Computed values

When K2La4Al3Ta2WO18 [P-3] is calculated with HSE06, the computed least direct gap is 1.76 eV, the density is 7.20 g/cm³ and the energy above competing phases is 74 meV/atom.

We ran r2SCAN+rVV10 on LaVP2 [Pnma] and found that its density is 5.18 g/cm³, its energy above competing phases is 172 meV/atom, its cohesive energy is 5.27 eV/atom and its states at Fermi level is 0.50 per eV per atom.

When Au2SbO3 [Pnn2] is calculated with r2SCAN+rVV10, the computed least direct gap is 0.81 eV.

We ran r2SCAN+rVV10 on MnGeTe2 [Pmn21] and found that its net magnetic moment is 0.00 μB/atom.

We ran r2SCAN+U on ScVO(PO4) [C2/c] and found that its formation energy is -2.96 eV/atom.

We ran PBEsol+DMFT at 600 K with a fixed double counting on Ta8Mn7In5 [Pmmm] (double counting: fixed, bands: pbesol, kelvin: 600) and found that its magnetic ions' share of the states at the poorer edge of the gap by DMFT, taken as 0 if there is no gap or a wide band sets it is 0.00 %.

When Ba2Zn5Mn2As2Te4Se2 [P-4m2] is calculated with r2SCAN+rVV10, the volume is 26.2 Å³/atom.

We ran HSE06 on Cr4SeS5 [C2] and found that its computed band gap is 1.25 eV.

We ran r2SCAN on In2N [P4/nmm] and found that its density is 6.88 g/cm³, its energy above competing phases is 344 meV/atom, its cohesive energy is 2.92 eV/atom and its states at Fermi level is 0.27 per eV per atom.

We ran r2SCAN on Ni2SbTe [P-6m2] and found that its formation energy is -0.20 eV/atom.

When the (111) surface of NiTh4N4 [P4/nmm] (no spin) is calculated with r2SCAN, the surface energy is 1.42 J/m2.

We ran r2SCAN on Ba2HfIrO6 [Cmmm] and found that its net magnetic moment is 0.00 μB/atom.

When the (01-18) surface of NbCr4C3 [R-3m] is calculated with r2SCAN, the surface energy is 1.72 J/m2.

When RbK3Si4 [P-43n] is calculated with LAK, the density is 2.05 g/cm³ and the energy above competing phases is -1 meV/atom.

When Zn2Ni2O5 [Pc] is calculated with r2SCAN+U, the density is 5.86 g/cm³, the energy above competing phases is 90 meV/atom and the states at Fermi level is 0.15 per eV per atom.

When TaNiAs [Pnma] is calculated with r2SCAN, the shear modulus is 75 GPa and the Young's modulus is 200 GPa.